Within DFT (PBEsol), Pd$_2$GeSi [No. 26] is found to have a longest distance from Pd to its first shell of neighbours of 2.922 Å.

Within DFT (PBEsol), the platinum palladium telluride PtPdTe$_4$ [No. 12] ((001)-plane biaxial strain: +1.6%) is found to have a longest distance from Pd to its first shell of neighbours of 2.716 Å and a strain normal to the (001) plane of -1.589 %.

Within rVV10, the zirconium palladium sulfide ZrPdS$_4$ [No. 10] ((100)-plane biaxial strain: +1.2%) is found to have a longest distance from Pd to its first shell of neighbours of 2.496 Å and a strain normal to the (100) plane of -1.173 %.

the Zr-Pd-Zn compound Zr$_2$Pd$_5$Zn$_5$ [No. 8] ((001)-plane biaxial strain: -0.8%) was studied in DFT (PBE), where its longest distance from Pd to its first shell of neighbours equals 3.128 Å and its strain normal to the (001) plane equals 0.912 %.

Ni2PdIn3 [Cmmm] (at 6 GPa) was studied in r2SCAN meta-GGA, where its longest distance from Pd to its first shell of neighbours equals 2.709 Å and its change in volume equals -4.552 %.

Within r2SCAN meta-GGA, CoPdNi2Si8 [Cm] (-1.6% biaxial strain in the (001) plane) is found to have a longest distance from Pd to its first shell of neighbours of 2.466 Å and a strain normal to the (001) plane of 1.902 %.

the platinum palladium silicide Pt$_5$Pd$_3$Si$_8$ [No. 6] (at a pressure of 3 GPa) was studied in DFT (PBEsol), where its longest distance from Pd to its first shell of neighbours equals 2.875 Å and its change in volume equals -1.540 %.

Within DFT (PBEsol), the Pd-Zn-Al compound PdZnAl$_6$ [No. 47] is found to have a longest distance from Pd to its first shell of neighbours of 2.860 Å.

Within r2SCAN meta-GGA, the titanium platinum palladium silicide Ti$_2$PtPdSi$_4$ [No. 6] (at a pressure of 2.5 GPa) is found to have a longest distance from Pd to its first shell of neighbours of 2.749 Å and a change in volume of -1.640 %.

Within DFT (PBE), the palladium nickel germanide PdNiGe$_2$ [No. 11] ((010)-plane biaxial strain: +1.5%) is found to have a longest distance from Pd to its first shell of neighbours of 2.972 Å and a strain normal to the (010) plane of -2.417 %.

Within DFT (PBEsol), the palladium antimonide PdSb$_2$ [No. 15] ((001)-plane biaxial strain: -3.6%) is found to have a longest distance from Pd to its first shell of neighbours of 2.581 Å and a strain normal to the (001) plane of 3.944 %.

the palladium nickel silicide PdNiSi$_2$ [No. 11] ((001)-plane biaxial strain: -0.75%) was studied in DFT (PBEsol), where its longest distance from Pd to its first shell of neighbours equals 2.839 Å and its strain normal to the (001) plane equals 0.815 %.

the Pd-Au-Ag compound Pd$_4$Au$_3$Ag [No. 12] ((100)-plane biaxial strain: +3%) was studied in DFT (PBE), where its longest distance from Pd to its first shell of neighbours equals 2.956 Å and its strain normal to the (100) plane equals -3.808 %.

HfZrPdPtSi₂ [Pmc2₁] (ε_biax = +0.8% in the (010) plane) was studied in DFT (PBEsol), where its longest distance from Pd to its first shell of neighbours equals 3.089 Å and its strain normal to the (010) plane equals -0.553 %.

MnFePd3Ni3 [Pmmm] (at 3 GPa) was studied in DFT (PBEsol), where its longest distance from Pd to its first shell of neighbours equals 2.681 Å and its change in volume equals -1.448 %.

PdNiGeSi [Pmn21] (-1% biaxial strain in the (100) plane) was studied in DFT (PBE), where its longest distance from Pd to its first shell of neighbours equals 2.831 Å and its strain normal to the (100) plane equals 1.718 %.

Within PBE+D3(BJ), the palladium sulfide PdS$_2$ [No. 61] ((001)-plane biaxial strain: +2%) is found to have a longest distance from Pd to its first shell of neighbours of 2.380 Å and a strain normal to the (001) plane of -6.037 %.

Within PBE+D3(BJ), PdPt3Te4 [Cm] (+1% biaxial strain in the (010) plane) is found to have a longest distance from Pd to its first shell of neighbours of 2.722 Å and a strain normal to the (010) plane of -0.963 %.

Within DFT (PBEsol), the platinum palladium silicide Pt$_3$PdSi$_2$ [No. 38] ((010)-plane biaxial strain: -2%) is found to have a longest distance from Pd to its first shell of neighbours of 2.857 Å and a strain normal to the (010) plane of 2.882 %.

Ba2Pt5Pd5 [Cmmm] (-1.5% biaxial strain in the (001) plane) was studied in DFT (PBEsol), where its longest distance from Pd to its first shell of neighbours equals 2.710 Å and its strain normal to the (001) plane equals 1.136 %.

Within DFT (PBE), the Mn-Co-Pd-Ni compound MnCoPdNi [No. 25] is found to have a longest distance from Pd to its first shell of neighbours of 2.732 Å.

Fe2PtPd3Ni2 [Pmm2] was studied in DFT (PBEsol), where its longest distance from Pd to its first shell of neighbours equals 2.742 Å.

CoPdNi2Ge4 [Pm] (+0.75% uniaxial strain along [100]) was studied in DFT (PBEsol), where its longest distance from Pd to its first shell of neighbours equals 2.880 Å and its mean transverse strain equals -0.310 %.

Within DFT (PBEsol), Fe3Co4PtPd4 [Pmm2] (-2.25% biaxial strain in the (010) plane) is found to have a longest distance from Pd to its first shell of neighbours of 2.649 Å and a strain normal to the (010) plane of 2.645 %.

the ruthenium palladium germanide RuPdGe$_2$ [No. 4] ((001)-plane biaxial strain: -2.4%) was studied in DFT (PBE), where its longest distance from Pd to its first shell of neighbours equals 3.094 Å and its strain normal to the (001) plane equals 4.350 %.

Pt2PdNiSi4 [Pm] (-0.75% biaxial strain in the (001) plane) was studied in DFT (PBEsol), where its longest distance from Pd to its first shell of neighbours equals 2.870 Å and its strain normal to the (001) plane equals 0.777 %.

the Au-Pd-In-Sn compound Au$_2$PdInSn$_4$ [No. 10] ((001)-plane biaxial strain: -0.75%) was studied in r2SCAN meta-GGA, where its longest distance from Pd to its first shell of neighbours equals 2.774 Å and its strain normal to the (001) plane equals 1.016 %.

Within DFT (PBEsol), the Pd-Ni compound PdNi$_3$ [No. 65] ((100)-plane biaxial strain: -2.4%) is found to have a longest distance from Pd to its first shell of neighbours of 2.592 Å and a strain normal to the (100) plane of 2.280 %.

Within DFT (PBE), the Pt-Pd-Au-In compound PtPdAuIn [No. 25] ((001)-plane biaxial strain: -0.5%) is found to have a longest distance from Pd to its first shell of neighbours of 3.027 Å and a strain normal to the (001) plane of 0.566 %.

Pt3Pd [Cmmm] (+1% uniaxial strain along [100]) was studied in DFT (PBEsol), where its longest distance from Pd to its first shell of neighbours equals 2.797 Å and its mean transverse strain equals -0.388 %.

Within DFT (PBEsol), the Pd-Al compound Pd$_5$Al$_3$ [No. 55] is found to have a longest distance from Pd to its first shell of neighbours of 3.013 Å.

Within DFT (PBE), PtPdSi2 [Pmc21] (+3.6% biaxial strain in the (010) plane) is found to have a longest distance from Pd to its first shell of neighbours of 2.977 Å and a strain normal to the (010) plane of -3.404 %.